At the optB86b-vdW level, C18H10Cl2P2O4 (P21/c) shows an electronic DOS in a window of about ±0.4 eV centered on the Fermi energy of 0.076 states/eV per atom.

According to hybrid DFT (HSE06), BiInAs2 (R3m) has a calculated band gap E_g of 0.0 eV.